Simulation summary

With DFT (r2SCAN), we obtain for S_Si at the Σ11 (113)[1-10] symmetric tilt grain boundary in CaF2-type CoSi2 (one solute atom per 0.94 nm²) (remark: not checked against measurements; the host has moments that may be an artifact; the fracture surfaces are metastable) a Rice-Wang change in the work of separation per solute atom (negative if embrittling) (solute left where the cleavage finds it) of -1.59 eV, a change in the work of separation per area (solute left where the cleavage finds it) of -0.27 J/m² and a free-surface segregation energy from a substitutional site in bulk CoSi2 (negative if bound) (solute left where the cleavage finds it) of -1.96 eV.
With DFT (r2SCAN), we obtain for a Br(i) center in alpha-Al2O3 [R-3c] (in the lowest form on its migration path) (remark: not checked against measurements) a lowest principal value of the elastic dipole (positive if it expands the crystal) (charge -1, Fermi level at the valence band top) of 28.0 eV, a middle principal value of the elastic dipole (positive if it expands the crystal) (charge -1, Fermi level at the valence band top) of 45.6 eV and a highest principal value of the elastic dipole (positive if it expands the crystal) (charge -1, Fermi level at the valence band top) of 61.8 eV.
Calculations on an O(i) center in NTi2 [P4_2/mnm] (most stable site, O next to 6 Ti and 2 N, O taken from O2 gas) with r2SCAN+rVV10 on rescaled r2SCAN geometries (remark: not checked against measurements) yield a solution energy (without zero-point energy) of -4.46 eV and a solution energy (with zero-point energy from r2SCAN) of -4.44 eV.
With LAK ΔSCF on r2SCAN geometries, we obtain for an O atom (neighbours Zn at 2.05 Å (which has 5 O), In at 2.11 Å (4 O), In at 2.28 Å (6 O), In at 2.32 Å (4 O); 2.62 Å from the defect) at an O vacancy holding two H (charge 0; as two H on metals; the missing O was bonded to 4 In; nearest metals In at 2.1 Å, In at 2.2 Å, In at 2.2 Å, In at 2.3 Å and Zn at 3.5 Å) in amorphous oxide of In and Zn in the atomic ratio 1:1 (remark: not checked against measurements; a learned potential made the glass) a core-level O 1s binding-energy shift (relative to its element's mean in the defect-free film) of 0.03 eV.
With DFT (r2SCAN), we obtain for a Mo(i) center in rhombohedral AlF3 a Bader charge of the Mo atom (defect charge -2) of -0.82 e.
Calculations on a Hf atom (bonded to 5 O at 1.96 to 2.18 Å; 1.6 Å into the amorphous HfO2 from the interface) in a stack of HfO2 (amorphous) on WSe2 (monolayer) with HSE06 on HSE06+D3(BJ) geometries (remark: one small model of the interface) yield an intrinsic-atomic-orbital (IAO) charge of Hf (ground state) of 1.53 e.
With r2SCAN+rVV10//rev-vdW-DF2, we obtain for the dissociation of adsorbed CH3CCHC(CH3)O into adsorbed CH3CCHC(CH2)O and H on Mo(110) (remark: not checked against measurements) a reaction energy (each species adsorbed separately) of -0.67 eV.
Calculations on interstitial Cl in a stack of amorphous SiO2 between Ru(0001) electrodes with 1.1 more O per nm² (1.9 Å from the electrode's outer plane at interface 1, 10.5×10¹³ per cm²) with hybrid DFT (HSE06) (remark: one site in one model; run without spin) yield a number of Bader electrons that the electrode gains from the defect of -0.47 and a Bader charge of the Cl atom of -0.46 e.